First-principles data

Task: estimate the ωB97M-V/C-PCM//B3LYP-D4 result for the aqueous cleavage of the Si-N bond of Si(NHSiH3)2(NH2)-NHSiH3 (a cluster model of silicon nitride) by HF (3 further explicit waters, etchant at 1 mol/L, associative path) (remark: this method missed its lab check).
Answer: Gibbs energy of the second intermediate relative to the separated reactants (adduct, 25 °C) 34.8 kJ/mol, Gibbs energy of the third transition state relative to the separated reactants (H transfer, 25 °C) 41.4 kJ/mol and Gibbs energy of the third intermediate relative to the separated reactants (adduct, 25 °C) 2.0 kJ/mol

Task: estimate the r2SCAN-D4/SMD//B3LYP-D4 result for the aqueous cleavage of the Si-O bond of Si(OH)2F-OSiH3 (a cluster model of SiO2) by water (1 further explicit water, in pure water, associative path) (remark: this method missed its lab check; a structure keeps a stray imaginary mode).
Answer: Gibbs energy of the second intermediate relative to the separated reactants (adduct, 25 °C) 50.1 kJ/mol

Q: What does LC-ωPBE-D3(BJ)/SMD//B3LYP-D4 give for aqueous-phase scission of the tin–oxygen bond in Sn(OH)3-OSn(OH)3 (a molecular model for SnO2) by H2O2 (whose oxygen–oxygen bond stays intact) (3 additional explicit water molecules, 1 M etchant, pathway in which the metal first binds the incoming group) (remark: this method missed its lab check; includes the metal's uptake of water; the metal may hold too few waters; forms with a further bridge, which can be much lower, were left out)?
A: The Gibbs energy of the second intermediate relative to the separated reactants (with the bond whole and a new group other than water on the metal, 25 °C) is -70.2 kJ/mol, the Gibbs energy of the third transition state relative to the separated reactants (Sn-O breaks, 25 °C) is -32.9 kJ/mol and the Gibbs energy of the product complex relative to the separated reactants (25 °C) is -45.8 kJ/mol.